First-principles data

compound	space group	theory	remark	mixing energy relative to CdSbTe2Cl and ZnSbTe2Cl in the C2/m structure [meV/atom]
ZnCdSb2Te4Cl2	C2/m	PBEsol	doubtful: the cell and its end members may not have kept one structure	13.39